Simulation summary

NbMoReWS8 (Pmm2), +2% biaxial strain in the (010) plane
functional: r2SCAN+D3(BJ)
largest W–ligand distance in the first coordination shell: 2.426 Å
out-of-plane strain ε_⊥ for the (010) orientation: -0.223 %